optB88-vdW predicts that the (110) face of Mg$_{2}$Si$_{3}$O$_{8}$ (C2/m) (4.7 Å thick film) has a calculated band gap of 4.1 eV.
HSE06 predicts that LiRbH$_{2}$Br$_{2}$Cl$_{2}$ (C2) has a hole mass (harmonic mean over directions) of 1.730 m_e and an energy of mixing from RbLiH2Cl4 and RbLiH2Br4 in the I222 structure of -13.48 meV/atom.
HSE06 gives AlZnPS (R3m) a calculated smallest direct gap of 3.078 eV and a hole mass (harmonic mean over directions) of 0.371 m_e.
SevenNet-l3i5 (machine-learned potential) gives Mo$_{3}$TiN$_{4}$ (P6$_{3}$/mmc) a shear modulus (Hill average) of 117.4 GPa, a Young's modulus (Hill average) of 313.8 GPa, an elastic constant C11 of 437.7 GPa, an elastic constant C12 of 254.5 GPa, an elastic constant C13 of 215.0 GPa and an elastic constant C33 of 654.3 GPa.
HSE06+D3 predicts that a two-dimensional structure of SnInSe$_{3}$ (P$\bar{3}$1m) (1 ML) has an electron affinity of 4.5 eV.
DD-r2SCANH gives a Bi$_{\mathrm{Sn}}$ center in SnSr$_{2}$I$_{6}$ (R$\bar{3}$m) (substituted fraction x = 1/4) a calculated widest gap near the Fermi level of 1.293 eV, a calculated gap between filled and empty levels of 0.986 eV, a net spin moment of the cell of 1 μB and a largest spin moment on one atom of 0.479 μB.
PET-OMat-S (machine-learned potential) gives Ga$_{3}$InPAs$_{3}$ (P1) a formation energy of -0.3 eV/atom.
HISS gives the (001) face of Fe$_{4}$ScAs$_{2}$ (P4$_{2}$/mnm) (9.3 Å thick film) a calculated band gap of 0.0 eV.
LDA predicts that Zn$_{4}$Sb$_{3}$PI$_{4}$ (Cm) has a volume of 30 Å³/atom.
sX-LDA predicts that the (11$\bar{2}$0) face of SnCdPbS$_{3}$ (P3m1) (6.0 Å thick film) has an electron affinity of 4.4 eV.
mBEEF predicts that Al$_{3}$GaN$_{2}$SbAs (Cm) has a density of states within about 0.4 eV of the Fermi level of 0.250 states/eV per atom.
r2SCAN+SOC predicts that Zn$_{3}$STe$_{2}$ (Imm2) has a hole mass (harmonic mean over directions) of 0.243 m_e.
SevenNet-0 (machine-learned potential) predicts that a Hf$_{\mathrm{Ti}}$ center (site 1 of 2) in AlTi$_{4}$SiC$_{2}$ (P$\bar{6}$m2) (substituted fraction x = 1/16) has a substitution energy of 0.0 eV.
r2SCAN+rVV10 gives CrSb$_{3}$S$_{8}$ (R$\bar{3}$m) a formation energy of -0.5 eV/atom.
HSE06 predicts that a neutral V$_{\mathrm{Ga}}$ center (4-fold site) in SnGa$_{3}$Au$_{4}$Ba$_{2}$ (P$\bar{4}$m2) (30-atom supercell) has a density of states within about 0.4 eV of the Fermi level of 0.396 states/eV per atom.
HSE06 predicts that a Hg$_{\mathrm{Ga}}$ center in Al$_{4}$GaN$_{5}$ (I4/m) (substituted fraction x = 1/4) (remark: doubtful: the run may have ended in a false, metastable or unconverged electronic or spin state) has a calculated widest gap near the Fermi level of 3.213 eV, a calculated gap between filled and empty levels of 0.000 eV, a net spin moment of the cell of 0.250 μB and a largest spin moment on one atom of 0.046 μB.